Calculated properties

compound & symmetry & case & theory & remark & orbital MR (B ⊥ I, Bλ = 100 T nm, three-axis average) [%] & orbital MR (B ⊥ I, Bλ = 1000 T nm, three-axis average) [%] & orbital Δρ$_{∥}$/ρ$_{0}$ averaged over three axes at Bℓ = 100 T·nm [%] & orbital Δρ$_{∥}$/ρ$_{0}$ averaged over three axes at Bℓ = 1000 T·nm [%] \\
\hline
niobium nickel phosphide NbNiP & Pnma & r2SCAN-relaxed structure, b < a < c & HSE06 + Boltzmann transport with a constant mean free path & not checked against measurements & 7.8 & 210 & 4.2 & 42 \\
Ni2Zn3Ge & Fd-3m & r2SCAN structure & r2SCAN + Boltzmann transport with a constant mean free path & not checked against measurements & 3.8 & 57 & 2.4 & 37 \\
calcium rhodium arsenide CaRh$_{6}$As$_{4}$ & P$\bar{6}$m2 & cell and coordinates from the r²SCAN meta-GGA & LAK + Boltzmann transport with a constant mean free path & not checked against measurements & 1.4 & 44 & 0.84 & 17 \\
gamma''-NbNi3 & I4/mmm & r2SCAN structure & r2SCAN + Boltzmann transport with a constant mean free path & not checked against measurements & 0.19 & 13 & 0.16 & 11 \\